Computed values

Q: What does r2SCAN meta-GGA give for interstitial H in amorphous In-Hf oxide (In:Hf = 5:1) (charge -1, as a hydroxyl whose O is bonded to In at 2.12 Å, In at 2.31 Å, Hf at 2.33 Å, with the next O 1.94 Å from H) (remark: a learned potential made the glass; this method's wavenumbers just missed their lab check)?
A: The harmonic O-H stretch wavenumber is 3412 cm-1, the O-H bond length is 0.983 Å and the Bader charge of H is 0.63 e.

Q: What does r2SCAN meta-GGA give for hydrogen interstitial defect in amorphous In-Ga-Mg oxide of metal composition In:Ga:Mg = 1:1:1 (q = -1, hydroxyl with O–Mg = 2.04 Å and O–In = 2.17 Å, next O at 2.4 Å from H) (remark: a learned potential made the glass; this method's wavenumbers just missed their lab check)?
A: The harmonic O-H stretch wavenumber is 3651 cm-1, the O-H bond length is 0.969 Å and the Bader charge of H is 0.53 e.

Q: What does r2SCAN meta-GGA give for interstitial H in amorphous Sn-Zn oxide (Sn:Zn = 1:2) (charge +1, as a hydroxyl whose O is bonded to Zn at 2.04 Å, Sn at 2.16 Å, Sn at 2.26 Å, with the next O 2.05 Å from H) (remark: a learned potential made the glass; this method's wavenumbers just missed their lab check)?
A: The harmonic O-H stretch wavenumber is 3536 cm-1, the O-H bond length is 0.979 Å and the Bader charge of H is 0.62 e.

Task: estimate the r2SCAN meta-GGA result for interstitial H in amorphous In-La-O with an In/La atomic ratio of 5/1 (q = +1, H attached to an O that binds In at 2.15 Å, 2.28 Å and 2.29 Å, with the second-nearest O 1.58 Å from H) (remark: a learned potential made the glass; this method's wavenumbers just missed their lab check).
Answer: harmonic O-H stretch wavenumber 2710 cm-1, O-H bond length 1.016 Å and Bader charge of H 0.63 e

Q: What does r2SCAN meta-GGA give for interstitial H in amorphous In-Y oxide (In:Y = 5:1) (charge -1, as a hydroxyl whose O is bonded to Y at 2.30 Å, In at 2.32 Å, Y at 2.48 Å, with the next O 2.09 Å from H) (remark: a learned potential made the glass; this method's wavenumbers just missed their lab check)?
A: The harmonic O-H stretch wavenumber is 3675 cm-1, the O-H bond length is 0.968 Å and the Bader charge of H is 0.55 e.

Task: estimate the r2SCAN meta-GGA result for interstitial H in amorphous In2O3 (in cells of 150 atoms) (q = -1, H attached to an O that binds In at 2.30 Å, 2.35 Å and 2.36 Å, with the second-nearest O 2.27 Å from H) (remark: a learned potential made the glass; this method's wavenumbers just missed their lab check).
Answer: harmonic O-H stretch wavenumber 3602 cm-1, O-H bond length 0.973 Å and Bader charge of H 0.58 e

Task: estimate the r2SCAN meta-GGA result for interstitial H in amorphous Sn-Zn-O with an Sn/Zn atomic ratio of 2/1 (q = +1, H attached to an O that binds Sn at 2.07 Å, 2.17 Å and 2.52 Å, with the second-nearest O 1.97 Å from H) (remark: a learned potential made the glass; this method's wavenumbers just missed their lab check).
Answer: harmonic O-H stretch wavenumber 3572 cm-1, O-H bond length 0.974 Å and Bader charge of H 0.61 e

Task: estimate the r2SCAN meta-GGA result for interstitial H in amorphous In-Mg-O with an In/Mg atomic ratio of 5/1 (q = +1, O–H group with O–Mg = 2.06 Å, O–In = 2.16, 2.16 Å, H···O = 1.41 Å to the next O) (remark: a learned potential made the glass; this method's wavenumbers just missed their lab check).
Answer: harmonic O-H stretch wavenumber 2166 cm-1, O-H bond length 1.044 Å and Bader charge of H 0.62 e

Q: What does r2SCAN meta-GGA give for hydrogen interstitial defect in amorphous In-Sn-Zn oxide of metal composition In:Sn:Zn = 1:1:1 (q = +1, hydroxyl with O–Zn = 1.93 Å and O–Sn = 1.99 Å, next O at 1.54 Å from H) (remark: a learned potential made the glass; this method's wavenumbers just missed their lab check)?
A: The harmonic O-H stretch wavenumber is 2945 cm-1, the O-H bond length is 1.002 Å and the Bader charge of H is 0.64 e.

Task: estimate the r2SCAN meta-GGA result for hydrogen interstitial in a-SnO2 (q = +1, H attached to an O that binds Sn at 2.16 Å, 2.20 Å and 2.48 Å, with the second-nearest O 2.17 Å from H) (remark: a learned potential made the glass; this method's wavenumbers just missed their lab check).
Answer: harmonic O-H stretch wavenumber 3564 cm-1, O-H bond length 0.977 Å and Bader charge of H 0.62 e

Task: estimate the r2SCAN meta-GGA result for interstitial H in amorphous In-W-O with an In/W atomic ratio of 5/1 (q = -1, hydroxyl site: O coordinated by In (2.10 Å), In (2.23 Å), next O 1.65 Å away from H) (remark: a learned potential made the glass; this method's wavenumbers just missed their lab check).
Answer: harmonic O-H stretch wavenumber 3265 cm-1, O-H bond length 0.986 Å and Bader charge of H 0.61 e

Task: estimate the r2SCAN meta-GGA result for hydrogen interstitial defect in amorphous In-Si-Zn oxide of metal composition In:Si:Zn = 3:1:2 (charge state q = +1, hydroxyl with r(O–Zn) = 2.03, 2.06 Å, r(O–In) = 2.29 Å and r(H···O) = 1.8 Å to the next O) (remark: a learned potential made the glass; this method's wavenumbers just missed their lab check).
Answer: harmonic O-H stretch wavenumber 3127 cm-1, O-H bond length 0.996 Å and Bader charge of H 0.60 e